[r2SCAN meta-GGA] O vacancy near the interface of SiO2 on the polar faces of GaN, 3.6 Å into the amorphous SiO2 from interface 1, the Ga face, (0001), of GaN against SiO2, at a site bonded to 2 Si, Fermi level at the VBM of GaN, against O2 molecules (remark: one site in one model; a nearby site is lower; a lower state of another sort isn't counted; not converged with the cell's size; not checked against measurements): E^f (q = +2) = 2.69 eV
[r2SCAN+rVV10] Mo_5 cluster supported on a WS2 monolayer, lowest form found, unreacted with the surface (remark: this method missed its lab check; rests on an intact structure that is metastable against reacting with the surface): energy released per atom when isolated adatoms aggregate into the cluster (positive if exothermic) = 2.20 eV, dissociation energy for loss of one atom as an isolated adatom = 3.18 eV, E/atom above the bulk metal = 2.98 eV, binding energy per atom relative to free atoms (positive = bound) = 3.01 eV, energy to split into supported clusters of 3 and 2 atoms = 4.33 eV
[r2SCAN+rVV10] ZnTe (F-43m), interstitial Mg: QTAIM charge of the Mg atom with the defect in the +2 charge state = 1.65 e
[r2SCAN+rVV10] CuInP2S6 (monolayer, structure type CuInP2S6), at -4% biaxial strain, relaxed from a polar start, dipole pointing up (remark: this method missed its lab check): height of the mobile cation above the layer's middle = 1.334 Å